Q: What does r2SCAN+rVV10 give for Ba₂ScSnSe₅ in No. 36?
A: The formation energy is -1.72 eV per atom.

Task: estimate the r2SCAN result for LaMg5Pd2 in Immm.
Answer: formation energy -0.46 eV per atom

Task: estimate the r2SCAN result for Rh2Pt8Sn in C2/m.
Answer: formation energy -0.12 eV per atom

Q: What does r2SCAN give for Zr₃Si₂ in No. 127?
A: The formation energy is -0.93 eV per atom.
Experiment gives it a formation enthalpy of -385 kJ/mol (298 K).

Task: estimate the r2SCAN+rVV10 result for (H₃O)₂HfF₆ in No. 164.
Answer: formation energy -2.25 eV per atom

Task: estimate the r2SCAN+rVV10 result for Rb₂Ag₂SrBr₆ in No. 12.
Answer: formation energy -1.48 eV per atom

Q: What does r2SCAN+U give for LiCuCoF6 in P42nm?
A: The formation energy is -2.29 eV per atom.

Task: estimate the r2SCAN result for La6CoNi2 in P21/c.
Answer: formation energy -0.11 eV per atom

Task: estimate the r2SCAN result for Zr₄CuAg in No. 123.
Answer: formation energy -0.11 eV per atom

Q: What does r2SCAN give for CeHgSbO in No. 129?
A: The formation energy is -1.70 eV per atom.

Q: What does r2SCAN+rVV10 give for C₂₁H₁₆ClNO in No. 2?
A: The formation energy is -0.04 eV per atom.

Task: estimate the r2SCAN result for LaY₂Fe in No. 62.
Answer: formation energy 0.13 eV per atom

Task: estimate the r2SCAN result for Ag₂Au₃Ga₂ in No. 12.
Answer: formation energy -0.07 eV per atom

Task: estimate the r2SCAN result for Hf₃CuAl₃Ge₂ in No. 189.
Answer: formation energy -0.52 eV per atom

Q: What does r2SCAN+rVV10 give for Rb₂Bi₂US₆ in No. 12?
A: The formation energy is -1.17 eV per atom.

Task: estimate the r2SCAN result for La4GeSb in P21/m.
Answer: formation energy -0.86 eV per atom

Task: estimate the r2SCAN+U result for Cs₃K₃CoF₈ in No. 12.
Answer: formation energy -2.78 eV per atom

Q: What does r2SCAN+rVV10 give for C₁₅H₁₄N₂ in No. 43?
A: The formation energy is 0.00 eV per atom.

Task: estimate the r2SCAN+rVV10 result for Rb₂SmYSe₄ in No. 10.
Answer: formation energy -2.04 eV per atom

Q: What does r2SCAN give for Cr2Zn9Ga3 in P-3m1?
A: The formation energy is -0.01 eV per atom.

Task: estimate the r2SCAN result for PdSiP in No. 12.
Answer: formation energy -0.36 eV per atom

Task: estimate the r2SCAN result for YScTi₂Ge₂ in No. 99.
Answer: formation energy -0.79 eV per atom

Q: What does r2SCAN+rVV10 give for K₂TlCuBr₄ in No. 63?
A: The formation energy is -1.27 eV per atom.

Task: estimate the r2SCAN+rVV10 result for C₁₆H₁₇NO₅S in No. 2.
Answer: formation energy -0.22 eV per atom

Task: estimate the r2SCAN result for ordered Mg₀.₈Zn₀.₂Ga in No. 123.
Answer: formation energy -0.06 eV per atom

Task: estimate the r2SCAN result for TaCoRuIn in No. 216.
Answer: formation energy -0.23 eV per atom

Q: What does r2SCAN give for KGa2VO6 in C2/c?
A: The formation energy is -2.25 eV per atom.

Q: What does r2SCAN+rVV10 give for K₂BaInAs₂ in No. 26?
A: The formation energy is -0.78 eV per atom.

Task: estimate the r2SCAN result for Ba₂Rh₃PtSn₄ in No. 115.
Answer: formation energy -0.67 eV per atom

Q: What does r2SCAN+rVV10 give for C₂₄H₂₄Cu₂N₆O₁₂ in No. 2?
A: The formation energy is -0.29 eV per atom.

Task: estimate the r2SCAN result for NiInHfS₃ in No. 2.
Answer: formation energy -1.07 eV per atom

Task: estimate the r2SCAN result for Ca₃Ag₂Zn in No. 65.
Answer: formation energy -0.25 eV per atom